crystal, space group, case, theory, remark, result
CrB-type YGe (100), -, 6.4 Å film, r2SCAN+rVV10, -, WF 3.95 eV
NaTlO2, "P63/mmc, #194", "Pb_Na center, 1 in 8", DFT-LDA, doubtful: it includes the strain energy of another functional's geometry, energy of substitution 1.73 eV
PdNi2B (001), "Cmcm, #63", 6.6 Å film, DFT (r2SCAN), -, density of states N(E) averaged over approximately E_F ± 0.2 eV 0.627 states/eV per atom
MgTaIr2, "P4/mmm, #123", "neutral Ta_Ir center, 32-atom cell, from the pure elements", hybrid DFT (HSE06), doubtful: it includes the strain energy of another functional's geometry, ΔE_f 2.58 eV
ordered Zr0.8Ti0.2Zn (110), "P4/mmm, #123", 4.6 Å film, DFT-LDA, doubtful: it includes the strain energy of another functional's geometry, specific surface energy 1.98 J/m2
NbVCu2Ge4, P4mm, "neutral Cu vacancy, 32-atom cell, from the pure elements", hybrid DFT (HSE06), doubtful: it includes the strain energy of another functional's geometry, ΔE_f 0.85 eV
Nb2CSb, R-3m, "(11-20) surface, 8.2 Å film", DFT (r2SCAN), -, WF 4.06 eV
ScRh2Si (100), "I4/mmm, #139", 8.2 Å film, r2SCAN+SOC, -, density of states N(E) averaged over approximately E_F ± 0.2 eV 0.419 states/eV per atom
ordered Ba0.5Sr3.5PdAu3, "Fmm2, #42", -, MACE-MPA-0 (machine-learned potential), -, bulk modulus B_0 35 GPa
CaCr2B6, "Immm, #71", "Co_Cr center, 1 in 6", hybrid DFT (HSE06), "doubtful: the average over energy may be far from the value at the Fermi level itself, and can even change the other way", density of states N(E) averaged over approximately E_F ± 0.4 eV 0.303 states/eV per atom
HfSnO4, "Pmmm, #47", "Bi_Hf center (site 2 of 2), 1 in 4", MACE-MPA-0 (machine-learned potential), -, energy of substitution 8.07 eV
BaAg3In, -, "(100) film, about 8 Å thick, with Cu for the outermost Ag", DFT (PBEsol), -, density of states N(E) averaged over approximately E_F ± 0.2 eV 0.525 states/eV per atom
InSbTe3, "Pnma, #62", -, rVV10, -, mean atomic volume 36.2 Å3/atom
RhAuCu2, P4/mmm, -, DFT (r2SCAN), -, mean atomic volume 13.7 Å3/atom
Cs2SiH6, "Fm-3m, #225", "neutral H_i center, 36-atom cell", DFT (r2SCAN), -, total spin moment m_s of the cell 1 μB; largest local spin magnetic moment μ_spin 0.044 μB
Li2CaMgCl6, "R3, #146", "Sb_Mg center, 1 in 4", AM05, -, total spin moment m_s of the cell 0.997 μB; largest local spin magnetic moment μ_spin 0.371 μB